DFT results

SnNi6Mg5 in No. 65 was studied in r2SCAN, where its average Bader charge of Mg equals 1.57 e, its average Bader charge of Ni equals -1.29 e and its average Bader charge of Sn equals -0.08 e. Zr2CeF11 in No. 72 was studied in r2SCAN+U, where its average Bader charge of Ce equals 2.44 e, its average Bader charge of Zr equals 2.92 e and its average Bader charge of F equals -0.75 e. Within r2SCAN, RuTi2Zr in No. 123 is found to have an average Bader charge of Zr of 0.01 e, an average Bader charge of Ti of 0.88 e and an average Bader charge of Ru of -1.78 e. Within r2SCAN, ZrRhPdPt in Pmmm is found to have an average Bader charge of Zr of 1.84 e, an average Bader charge of Rh of -0.49 e, an average Bader charge of Pd of -0.44 e and an average Bader charge of Pt of -0.90 e. Within r2SCAN, PdRh2Ni in No. 123 is found to have an average Bader charge of Ni of 0.23 e, an average Bader charge of Rh of -0.08 e and an average Bader charge of Pd of -0.07 e. Within r2SCAN+U, Cr3Mn5Li3O16 in No. 8 is found to have an average Bader charge of Li of 0.90 e, an average Bader charge of Mn of 1.99 e, an average Bader charge of Cr of 1.86 e and an average Bader charge of O of -1.14 e. SnAuLa2 in No. 11 was studied in r2SCAN, where its average Bader charge of La equals 1.44 e, its average Bader charge of Au equals -1.50 e and its average Bader charge of Sn equals -1.38 e. Within r2SCAN, W5VNb4 in No. 123 is found to have an average Bader charge of Nb of 0.67 e, an average Bader charge of V of 0.76 e and an average Bader charge of W of -0.69 e. CuRh in No. 59 was studied in r2SCAN, where its average Bader charge of Rh equals -0.18 e and its average Bader charge of Cu equals 0.18 e. ReMgPb2O6 in No. 225 was studied in r2SCAN, where its average Bader charge of Pb equals 1.45 e, its average Bader charge of Mg equals 1.77 e, its average Bader charge of Re equals 2.83 e and its average Bader charge of O equals -1.25 e. LaSr15Ba4 in No. 123 was studied in r2SCAN, where its average Bader charge of Ba equals 0.39 e, its average Bader charge of Sr equals 0.08 e and its average Bader charge of La equals -2.74 e. Within r2SCAN, In5Mg3Ba2 in No. 115 is found to have an average Bader charge of Ba of 1.23 e, an average Bader charge of Mg of 1.31 e and an average Bader charge of In of -1.28 e. Within r2SCAN+rVV10, InGa2Se4 in P-42m is found to have an average Bader charge of In of 1.00 e, an average Bader charge of Ga of 0.96 e and an average Bader charge of Se of -0.73 e. Within r2SCAN, Ga2CoSc in No. 63 is found to have an average Bader charge of Sc of 1.56 e, an average Bader charge of Co of -0.90 e and an average Bader charge of Ga of -0.33 e. HfGaCl5 in No. 15 was studied in r2SCAN+rVV10, where its average Bader charge of Ga equals 0.80 e, its average Bader charge of Hf equals 2.49 e and its average Bader charge of Cl equals -0.66 e. Ca5VO6 in C2/m was studied in r2SCAN+U, where its average Bader charge of Ca equals 1.51 e, its average Bader charge of V equals 1.47 e and its average Bader charge of O equals -1.51 e. Within r2SCAN, SrRuB2O6 in No. 148 is found to have an average Bader charge of Sr of 1.70 e, an average Bader charge of Ru of 1.99 e, an average Bader charge of B of 2.41 e and an average Bader charge of O of -1.42 e. Within r2SCAN, SnEuF7 in No. 4 is found to have an average Bader charge of Eu of 2.39 e, an average Bader charge of Sn of 2.88 e and an average Bader charge of F of -0.75 e. Within r2SCAN, CrFeSr2AsO3 in No. 129 is found to have an average Bader charge of Sr of 1.55 e, an average Bader charge of Fe of 0.50 e, an average Bader charge of Cr of 1.74 e, an average Bader charge of As of -1.21 e and an average Bader charge of O of -1.38 e. Within r2SCAN, MnCo2CuN in P4/mmm is found to have an average Bader charge of Mn of 0.92 e, an average Bader charge of Co of 0.43 e, an average Bader charge of Cu of -0.29 e and an average Bader charge of N of -1.48 e. Within r2SCAN+rVV10, Cs6HBr5 in No. 12 is found to have an average Bader charge of Cs of 0.82 e, an average Bader charge of H of -0.78 e and an average Bader charge of Br of -0.83 e. Rb2SiS3 in No. 12 was studied in r2SCAN+rVV10, where its average Bader charge of Rb equals 0.83 e, its average Bader charge of Si equals 2.68 e and its average Bader charge of S equals -1.45 e. PdRuTi2Sb2 in No. 122 was studied in r2SCAN, where its average Bader charge of Ti equals 1.44 e, its average Bader charge of Ru equals -1.25 e, its average Bader charge of Pd equals -1.21 e and its average Bader charge of Sb equals -0.21 e. NdTeCl in No. 129 was studied in r2SCAN+rVV10, where its average Bader charge of Nd equals 1.90 e, its average Bader charge of Te equals -1.12 e and its average Bader charge of Cl equals -0.78 e.